Calculated properties

[GGA-PBEsol] Pt3Cd3Ga2 (Pmm2), at 8 GPa: maximum first-shell Cd–neighbour separation r_max = 2.938 angstrom, ΔV/V0 = -6.040 %